Calculated properties

At the r2SCAN-D4//ωB97X-D3(BJ) level, gaseous CuF(hfac) (name: fluoro(hexafluoroacetylacetonato)copper) (remark: not checked against measurements; a ground state's spin is unsure) shows an adiabatic ionization potential of 10.01 eV.

At the one-shot HSE06 on r2SCAN+rVV10 orbitals and geometries level, a free-standing (10-11) film of 6 cation layers cut from hexagonal (P-3m1) La2O3 (indexed on a 3.9 × 3.9 × 6.1 Å cell, 2×1 cell, with 3 HF taken up on each face per 55 Å² cell) (remark: not checked against measurements; sensitive to the arrangement of H; the k-mesh can miss a band edge) shows a bulk-referenced electron affinity (average of the two surfaces) of 1.50 eV.

According to PBEsol, the band of the Ta-Cl stretch of Cl bonded to Ta (one mode per cell) at the reacting site after the step TaCl5 → TaCl4* + Cl* on pristine Ru(0001) slab (1.0 nm² cell) (remark: not checked against measurements; the product may have lower forms) has an out-of-plane IR intensity per cell of 18 km/mol.

At the binary-encounter-Bethe (BEB) theory on Hartree-Fock orbitals with an ωB97M-V threshold level, gaseous BMe(NMe3) (name: methyl(trimethylamine)boron) (remark: this method missed its lab check) shows a total electron-impact ionization cross section at the peak of 16.5 Å².

According to HSE06, a nearest-neighbor W_Hf–Mg_Hf pair in HfZrO4 (space group Pc) (polar orthorhombic phase, Hf and Zr in alternate (001) planes, charge -2, spin 1, about C1 symmetry, nucleus: W with 7 O at 2.02 to 2.29 Å, part of the defect and with the most spin) (remark: transition-metal guests' couplings missed their lab check; much of the isotropic part may be the PAW potential's error; the PAW potential made test molecules' isotropic parts too large; the orbital term is left out, and may be large; the isotropic part lacks core polarization; in a test radical the isotropic part was over 25% off the all-electron value) has an isotropic component of the ¹⁸³W hyperfine interaction of -182 MHz.

At the HISS level, Li on Zn's site next to Li on Zn's site in InGaZnO4 (space group P2/m) (with its cations ordered, net spin 1 μB at charge +1 and 0 μB at charge 0) (remark: such values missed their lab check) shows an effective harmonic phonon energy of the q = +1 potential energy curve in the +1/0 configuration coordinate diagram of 25 meV, an energy released on relaxing charge state 0 from the equilibrium geometry of charge state +1 to its own of 1.48 eV, a dimensionless Huang–Rhys coupling constant S for the defect relaxing in charge state 0 from its charge +1 geometry of 48, an effective harmonic phonon energy of the q = 0 potential energy curve in the +1/0 configuration coordinate diagram of 27 meV and a PL FWHM (0 K, electron capture, initial charge +1) of 0.48 eV.

According to RPBE, the Σ5 (110)/(7-10)[001] asymmetric tilt grain boundary in bcc Fe (remark: the same calculation in r2SCAN missed its lab check) has a σGB (grain boundary energy) of 1.636 J/m².

According to LAK on r2SCAN geometries, an O atom (bonded to 1 In, 1 Ga and 1 Zn; 2.88 Å from the defect) at an O vacancy (charge 0; the missing O was bonded to 1 Ga and 2 Zn; nearest metals Zn at 1.6 Å, Ga at 1.6 Å, Zn at 2.1 Å, Zn at 3.3 Å and Ga at 3.3 Å) in amorphous In-Ga-Zn oxide (In:Ga:Zn = 1:1:2) (remark: such values missed their lab check; a learned potential made the glass; includes a lasting rearrangement of the glass) has a ¹⁷O quadrupole coupling C_Q (eQV_zz/h) of 3.89 MHz.

According to LC-ωPBE-D3(BJ)/SMD//B3LYP-D4, aqueous Si-N bond scission in Si(NH2)F2-N(SiH3)2 (a cluster representing silicon nitride) by H3PO4 in the presence of H3O⁺ (3 further explicit waters, etchant at 1 mol/L, its parts already together, associative path) (remark: this method missed its lab check; in ωB97M-V/SMD it lies below a neighboring minimum, so is no barrier from that side) has a ΔG(TS4) vs. separated reactants (H transfer, 25 °C) of -67.3 kJ/mol.

According to r2SCAN, an O atom (bonded to 1 In, 2 Ga and 1 Zn; 3.35 Å from the defect) at an O vacancy (charge +2; the missing O was bonded to 1 In, 1 Ga and 1 Zn; nearest metals In at 2.1 Å, Ga at 2.1 Å, Zn at 2.4 Å, In at 3.2 Å and Ga at 3.3 Å) in amorphous oxide with a metal composition of In:Ga:Zn = 3:1:1 (remark: such values missed their lab check; a learned potential made the glass; the sign means little, as η is near 1) has a ¹⁷O quadrupole coupling C_Q (eQV_zz/h) of 1.91 MHz and a η (EFG) of 0.95.

At the HISS level, O-site vacancy in amorphous quaternary In–Ga–Mg–O, In:Ga:Mg = 1:1:1 (24 sampled sites that can trap electrons, Fermi level at the conduction band minimum) (remark: a learned potential made the glass; not checked against measurements) shows a percentage of sites with q = 0 as the lowest-energy charge state of 96 % and a percentage of sites with q = +2 as the lowest-energy charge state of 4 %.

According to HSE06 (partly with r2SCAN force constants) + T-matrix and Boltzmann transport, Ni_C in cubic diamond (C) (charge +2, no free-carrier scattering, 1e20 defects/cm³) (remark: the same calculation in r2SCAN missed its lab check on dopants that give free carriers; from a small supercell, whose images affect the defect strongly) has an average defect scattering rate of 4 THz phonons from mass contrast alone of 0.77 ns⁻¹, an average defect scattering rate of 6 THz phonons from mass contrast alone of 5.8 ns⁻¹, an average defect scattering rate of 8 THz phonons from mass contrast alone of 37 ns⁻¹, an average defect scattering rate of 12 THz phonons from mass contrast alone of 370 ns⁻¹, an average defect scattering rate of 16 THz phonons from mass contrast alone of 91 ns⁻¹ and an average defect scattering rate of 24 THz phonons from mass contrast alone of 74 ns⁻¹.